DFT results

1. ZnCdMg2S2O2 [Pm]: MACE-MPA-0 (machine-learned potential) volume per atom 17.7 Å³ per atom
2. indium(III) telluride [R-3m], atomically thin sheet, 2 layers: PBE+D3(BJ) average distance from each atom to its closest neighbor 2.928 angstrom, thickness t measured between outermost atomic centres 16.29 angstrom, mean spacing of neighbouring layers 9.385 angstrom
3. Sn3VO8 [Immm]: AM05 volume per atom 11.9 Å³ per atom
4. AlInPSb [R3m], Se dopant on a Sb site (SeSb), 1 in 7: DFT (PBEsol) (remark: doubtful) density of states N(E) averaged over approximately EF ± 0.4 eV 0.158 states/eV per atom
5. Na3LiTa4O12 [R32]: SevenNet-0 (machine-learned potential) bulk elastic modulus 130 GPa
6. VZr3O8 [Immm], (001) face, 6.8 Å film: DFT (PBE) net spin moment 0.08 μB per atom
7. CoFeNb8Si2 [P422]: DFT (PBE) volume per atom 16.1 Å³ per atom
8. SnZn2GeO6 [R3], Ga dopant on a Ge site (GaGe), 1 in 4: r2SCAN meta-GGA (remark: doubtful: it includes the strain energy of another functional's geometry) substitution energy 1.28 eV
9. HgMgI4 [P21/m], neutral I vacancy (VI) (site 3 of 4), 24-atom cell, from the pure elements: PBE+D3(BJ) defect formation energy 2.38 eV
10. K2PtC2 [P-3m1], (11-20) surface, 7.8 Å film: r2SCAN meta-GGA surface energy γ 0.44 J m-2
11. ZnMgSe2 [P3m1], (11-20) face, 8.2 Å film: DFT-LDA (remark: doubtful: it includes the strain energy of another functional's geometry) surface energy γ 0.48 J m-2
12. ZnMgLa2 [P4/mmm]: r2SCAN meta-GGA volume per atom 28.7 Å³ per atom
13. Pt2GeSi [P21/m], (010) face, 5.5 Å film: BLYP (remark: doubtful: it includes the strain energy of another functional's geometry) surface energy γ 0.89 J m-2
14. 6H-ZnS [P63mc], (10-10) surface, 11.1 Å film: r2SCAN+D3(BJ)-ATM calculated E_gap 1.36 eV [experiment: bulk ZnS (6H, P63mc): band gap 3.84 eV]
15. TaNbO2S2 [Cm]: SevenNet-0 (machine-learned potential) (remark: doubtful: it includes the strain energy of another functional's geometry) E_form -1.57 eV atom⁻¹
16. In4GaAlAs2P4 [Cm]: DFT (PBE) volume per atom 25.4 Å³ per atom